First-principles data

SrRh2Ga9 (P6/mmm, #191) | r2SCAN | absorption cross section per unit volume of a small sphere in water from 400 to 700 nm 10 μm²/μm³ | absorption cross section per unit volume of a small sphere in water from 700 to 1350 nm 2.3 μm²/μm³
K2YbI4 (I4/mmm, #139) | r2SCAN+rVV10 | ab-plane effective electron mass 0.33 m_0 | conduction-band effective mass along c 6.6 m_0
MgHfP2 (R-3m) | r2SCAN | Hf 5d orbital occupancy per atom 2.8 | P 3p orbital occupancy per atom 4.3 | normalized first moment of the occupied P 3p projected density of states about EF -2.95 eV
MgIn2Sn5 (Imm2, #44) | r2SCAN | In 5s PDOS at EF (states/eV/In atom) 0.16 | In 5p PDOS at EF (states/eV/In atom) 0.30 | Sn 5s PDOS at EF (states/eV/Sn atom) 0.083 | Sn 5p PDOS at EF (states/eV/Sn atom) 0.45